Calculated properties

formula & space group & functional & ⟨d⟩ from the Ta site to its 6 NNs [Å] \\
\hline
Ta$_{2}$Hf$_{3}$N$_{5}$ & C2/m, #12 & r2SCAN & 2.263 \\